First-principles data

monoclinic Pd5P [C2/m], constrained to the Pd5As lattice by GGA-PBEsol → ⟨dNN⟩ 2.414 Å, average distance from the P site to its 8 nearest neighbors 2.467 Å
tetragonal CsBaP [P4/nmm] by LDA → C13 14.15 GPa, C33 35.63 GPa, C44 2.60 GPa, ν_VRH 0.352
tetragonal Ba2NiP2 [I4/mmm], at 3 gigapascals by r²SCAN → spin polarisation near the Fermi level -61.59 %, largest local spin magnetic moment μ_spin 0.949 μB
tetragonal Sc5YN6 [P4/mmm] by GGA-PBEsol → bulk modulus K 200 GPa
rhombohedral VSb3S8 [R-3m] by HSE06+D3(BJ) → computed VBM–CBM gap 0.00 eV
tetragonal Cs2RbIrF6 [I4/m] by r²SCAN (remark: doubtful: it includes the strain energy of another functional's geometry) → formation energy -2.53 eV atom⁻¹
monoclinic Cd6S2Se3Te [Cm], -1.6% equibiaxial strain in (001) by Stillinger-Weber (force field) → volume 27.1 A^3/atom
tetragonal LaAgTiO4 [P4/nmm], at 12 gigapascals by mBEEF → computed VBM–CBM gap 2.34 eV
Nb2Mn3Al [P4/mmm] by r²SCAN → mass per unit volume 6.839 g/cc, ⟨dNN⟩ 2.696 Å, lattice parameter a 3.173 Å, unit cell dimension c 9.106 Å, average distance from the Nb site to its 8 nearest neighbors 2.714 Å
BiScOS2 [P4/nmm] by MACE-MPA-0 (machine-learned potential) → volume 19.7 A^3/atom
SiGeS4 [I-4], -3% biaxial strain in the (100) plane, other dimensions held by HSE12s → computed direct gap Eg,dir 3.980 eV
CuNi5Zn2 [I4/mmm] by HSEsol → DOS within ~0.2 eV of EF 0.381 states/eV per atom, spin polarisation near the Fermi level -52.34 %, largest local spin magnetic moment μ_spin 0.828 μB